Calculated properties

At the PBEsol level, a (110) slab of Sn₄Au₅Cu (~12 Å thick, outermost Sn replaced by In) shows a mean NN distance of 2.686 angstrom, a thickness d from the bottommost to the topmost atom of 10.24 angstrom and a shortest interatomic distance between a substituted site and the remainder of the film of 2.775 angstrom.
At the r2SCAN level, a (100) slab of Ni₄Nb [Imma] (7.6 Å slab) shows an E_surf of 2.5 J/m².
According to r2SCAN, a Zr-for-Y substitution (next to 12 Si) in RhY₂Si₃ [P6₃/mmc] (sublattice concentration 1/8) has a ΔE_sub of 0.6 eV.
At the HSE06 level, a Ga-for-Sn substitution in SnAg₆Sb [P4/mmm] (sublattice concentration 1/4) shows a mean density of states in a window of roughly ±0.4 eV centred on E_F of 0.252 states/eV per atom.
According to rev-vdW-DF2, a Ge-for-As substitution in Bi₄As₂Se₃ [P-3m1] (sublattice concentration 1/8) (remark: doubtful) has a ΔE_sub of 0.9 eV.
According to HISS, SnHfO₄ [Cmmm] has a B_0 of 236 GPa.
At the LDA level, the (110) surface of Mg2ZnN2 [I4/mmm] (11.1 Å film) (remark: doubtful: the cell isn't fully relaxed) shows a theoretical minimum direct band gap of 0.831 eV.
According to r2SCAN, a Mo-for-Sn substitution in SnZnCu₂Se₄ [I-42m] (sublattice concentration 1/5) has a net spin magnetization integrated over the cell of 2 μ_B and a largest local magnetic moment (spin contribution) of 1.484 μ_B.
At the PBEsol level, a neutral N vacancy (site 1 of 5) in WTa₅CN₅ [Pm] (vs. pure elements, 24 atoms/cell) shows a defect formation energy of 3.2 eV.
At the r2SCAN level, PbSrBaF₆ [Imm2] shows an orientationally averaged effective hole mass (harmonic average) of 3.122 m₀, a G_Hill of 27.18 GPa, a VRH-averaged elastic modulus E of 72.30 GPa, an enthalpy of mixing ΔH_mix from the Immm end members Ba₂PbF₆ and Sr₂PbF₆ of 5.597 meV atom⁻¹, a ν (Hill average) of 0.330 and a polycrystalline longitudinal sound velocity of 4.340 km s⁻¹.
According to r2SCAN, a (010) slab of BiMnCa₂O₆ [C2/m] (5.6 Å slab) (remark: not the ground state) has a magnetic moment per atom of 0.2 μB per atom.
According to HSE06, a Bi-for-Ti substitution (7-fold site) in Ti₅Se₄ [I4/m] (20% Bi substitution) has a mean density of states in a window of roughly ±0.4 eV centred on E_F of 0.429 states/eV per atom.
According to r2SCAN+rVV10, a (10-10) slab of Ga₃RhCa₃Ge₂ [P-62m] (17.8 Å slab) has an E_surf of 1.1 J/m².
At the PET-MAD-S 1.6 (machine-learned potential) level, SnGe₂Se₂Te [Cmc2₁] shows an average volume per atom of 28 Å³/atom.
According to EV93, a (110) slab of Bi₂Ge₂O₇ [C2/m] (5.7 Å slab) has a VBM depth below vacuum of 6.0 eV.
At the r2SCAN level, BaPdNiGa [R3m] shows a lattice parameter a of 4.312 angstrom and a cell parameter along the c axis of 16.68 angstrom.